decomposition of adsorbed CH3N(CH3)CH2CHN(CH3)CH3 to adsorbed CH3N(CH3)CH2CH and adsorbed N(CH3)2 on Co/Si-terminated CoSi2(110)
functional: harmonic transition-state theory on optB88-vdW//rev-vdW-DF2
remark: the same calculation in rev-vdW-DF2 missed its lab check on barriers
log10 of the forward rate constant in s⁻¹ (200 °C): 5.0
log10 of the forward rate constant in s⁻¹ (300 °C): 6.6
log10 of the forward rate constant in s⁻¹ (400 °C): 7.7
log10 of the backward rate constant in s⁻¹ (300 °C, per site at unit coverages): -2.2

reaction Ir(C2H4)2(Cp)* + O* → Ir(C2H4)2* + cyclo[CH(O)CHCHCHCH]* on Ir(100)
functional: harmonic transition-state theory on optB88-vdW//rev-vdW-DF2
remark: the same calculation in rev-vdW-DF2 missed its lab check on barriers; the path may rise further; a lower minimum lies just before the saddle; only an estimate, as no saddle converged
log10 of the forward rate constant in s⁻¹ (200 °C, per site at unit coverages): 8.7
log10 of the forward rate constant in s⁻¹ (300 °C, per site at unit coverages): 9.2
log10 of the forward rate constant in s⁻¹ (400 °C, per site at unit coverages): 9.6

surface reaction Al(CH3)2Cl(ads) → Al(CH3)2(ads) + Cl(ads) on Al/Ir-terminated IrAl(110) initially covered with CH2CHCH2 at 2.9 per nm², surface cell area 1.02 nm²
functional: harmonic transition-state theory on optB88-vdW//rev-vdW-DF2
remark: the same calculation in rev-vdW-DF2 missed its lab check on clean surfaces' barriers; the layer rearranges into a higher form than its reference, and a lower one may exist; may be too fast, as any rise to the separated fragments isn't counted
log10 of the forward rate constant in s⁻¹ (200 °C): -0.6
log10 of the forward rate constant in s⁻¹ (300 °C): 1.7
log10 of the forward rate constant in s⁻¹ (400 °C): 3.3
log10 of the reaction probability per collision from the gas (300 °C, if the layer doesn't block it): -2.7

dissociation of adsorbed H2 into 2 adsorbed H on Rh(211) precovered with 2.2 MeCp per nm², surface cell area 1.78 nm²
functional: harmonic transition-state theory on rev-vdW-DF2
remark: this method missed its lab check on clean surfaces' barriers; an adsorbed state may be short-lived; it may split as it lands; no saddle, as the path falls straight to the products
log10 of the forward rate constant in s⁻¹ (200 °C): 12.4
log10 of the forward rate constant in s⁻¹ (300 °C): 12.5
log10 of the forward rate constant in s⁻¹ (400 °C): 12.5

Al(CH3)Cl* dissociating to Al(CH3)* + Cl* on Al/Cu-terminated η2-CuAl(001) (b < c < a)
functional: harmonic transition-state theory on RPBE//rev-vdW-DF2
log10 of the forward rate constant in s⁻¹ (200 °C): 7.2
log10 of the forward rate constant in s⁻¹ (300 °C): 8.2
log10 of the forward rate constant in s⁻¹ (400 °C): 8.8
log10 of the backward rate constant in s⁻¹ (300 °C, per site at unit coverages): 7.0

SiCl4* ⟶ SiCl3* + Cl* on a 10.1 nm⁻² F-precovered, Si-terminated RhSi(011) surface (MnP type, b < a < c), surface cell area 1.58 nm²
functional: harmonic transition-state theory on optB88-vdW//rev-vdW-DF2
remark: the same calculation in rev-vdW-DF2 missed its lab check on clean surfaces' barriers; the surface itself rearranges; the layer rearranges into a lower form than its reference; the layer has a lower arrangement that the search missed; the saddle has no imaginary mode on a rigid slab; counts from the reactant's rearranged layer; the top may be too high, as its layer is in a higher form than the reactant's; may include a further rebuilding of the surface; the saddle is mainly another motion than the bond's breaking; may be too fast, as any rise to the separated fragments isn't counted
log10 of the forward rate constant in s⁻¹ (200 °C): -9.8
log10 of the forward rate constant in s⁻¹ (300 °C): -6.0
log10 of the forward rate constant in s⁻¹ (400 °C): -3.3

SiFCH3* → SiCH3* + F* on Si/Ti-terminated Ti5Si3(0001)
functional: harmonic transition-state theory on r²SCAN+rVV10//rev-vdW-DF2
remark: the same calculation in rev-vdW-DF2 missed its lab check on barriers; run without spin, with rev-vdW-DF2's change with spin added; the program warned about an electronic state; the barrier may be too low, as DFT didn't follow the whole path
log10 of the forward rate constant in s⁻¹ (200 °C): 11.0
log10 of the forward rate constant in s⁻¹ (300 °C): 11.3
log10 of the forward rate constant in s⁻¹ (400 °C): 11.6
log10 of the backward rate constant in s⁻¹ (300 °C, per site at unit coverages): 2.8

reaction CpH* → (Cp)* + H* on Al/Cu-terminated θ-CuAl2(101)
functional: harmonic transition-state theory on r²SCAN+rVV10//rev-vdW-DF2
remark: the same calculation in rev-vdW-DF2 missed its lab check on barriers
log10 of the forward rate constant in s⁻¹ (200 °C): 8.9
log10 of the forward rate constant in s⁻¹ (300 °C): 9.9
log10 of the forward rate constant in s⁻¹ (400 °C): 10.6
log10 of the backward rate constant in s⁻¹ (300 °C, per site at unit coverages): 3.6
log10 of the reaction probability per collision from the gas (300 °C): -0.4